| formula | theory | remark | k_hop per path along the easiest direction (T = 25 °C) [s⁻¹] | k_hop per path along the easiest direction (T = 100 °C) [s⁻¹] | k_hop per path along the easiest direction (T = 250 °C) [s⁻¹] | k_hop per path along the easiest direction (T = 400 °C) [s⁻¹] |
|---|---|---|---|---|---|---|
| single cobalt adatom on Cu(100) whose surface layer is a quarter Ni | transition-state theory on RPBE with r²SCAN+rVV10's prefactor | not checked against measurements; the added element's arrangement is assumed | 0.12 | 63 | 79000 | 4.1e+06 |
| adsorbed Cu monomer on compressively strained W(110) (3%, biaxial) | transition-state theory on r²SCAN+rVV10 | not checked against measurements | 7.1e+06 | 7.7e+07 | 1.2e+09 | 5.4e+09 |
| a single Ru adatom on Ru(0001) with Mo in a quarter of its top layer | transition-state theory on r²SCAN+rVV10 | not checked against measurements; the added element's arrangement is assumed | 48000 | 1.9e+06 | 1.2e+08 | 1.2e+09 |
| single ruthenium adatom on Co(0001) whose surface layer is a quarter Ta | transition-state theory on RPBE | not checked against measurements; the added element's arrangement is assumed | 13000 | 560000 | 4.3e+07 | 4.7e+08 |